Calculated properties

surface dissociation step OSiO* + * → SiO* + O* on Ni/Si-terminated NiSi(111) by rev-vdW-DF2 (remark: not checked against measurements) => ΔE of reaction with adsorbates at infinite separation -0.22 eV
reaction Ru(C6H6)(chd)* → Ru(cyclo[CH2CHCHCHCHCH])(C6H6)* + H* on Al-terminated RuAl(100), chd: 1,3-cyclohexadiene by r²SCAN+rVV10//rev-vdW-DF2 (remark: this method puts whole depositions too far uphill) => ΔE of reaction with adsorbates at infinite separation -0.70 eV
surface reaction EtCpH(ads) → EtCp(ads) + H(ads) on Ru(10-15), EtCpH: 1-ethylcyclopentadiene by optB88-vdW//rev-vdW-DF2 (remark: not checked against measurements) => ΔE of reaction with adsorbates at infinite separation -0.32 eV
reaction Ti(N(CH3)2)2(NH3)* → Ti(N(CH3)2)2(NH2)* + H* on N/Ti-terminated TiN(100) by r²SCAN+rVV10//rev-vdW-DF2 (remark: this method puts whole depositions too far uphill) => ΔE of reaction with adsorbates at infinite separation -0.39 eV
dissociation of adsorbed HCO into adsorbed CO and H on Ir(211) by RPBE//rev-vdW-DF2 (remark: not checked against measurements) => ΔE of reaction with adsorbates at infinite separation -1.25 eV
dissociation of adsorbed CH3N(CH3)CHC(CH2)O into adsorbed CH3N(CH2)CHC(CH2)O and H on Cu(111) by r²SCAN+rVV10//rev-vdW-DF2 (remark: not checked against measurements) => ΔE of reaction with adsorbates at infinite separation 0.31 eV
amorphous HfO2 with 6.7 OH per 100 Å² of surface, reaction O-[C5H13O2Si]* + HfCp2Me2 → O-Hf(C5H5)2Me* + [C5H13O2Si]Me* (HfCp2Me2 = bis(cyclopentadienyl)dimethylhafnium) at a full inhibitor layer of trimethoxy(propyl)silane (bound by Si(nPr)(OMe)3 + H* → SiC5H13O2* + CH4O; 2.5 per nm²), less one molecule per cell,, in-plane cell area 1.19 nm² by HSE06-D3(BJ)//r²SCAN+rVV10 (remark: not checked against measurements; one patch of a glass that a learned potential made) => ΔE_rxn (separated reactants → adsorbed products) -0.33 eV
elementary step MoO2Cl2* + H* → MoO2Cl* + HCl* on β-Mo2N(001) with mixed Mo/N termination by RPBE//rev-vdW-DF2 (remark: this method puts whole depositions too far uphill) => ΔE of reaction with adsorbates at infinite separation 2.10 eV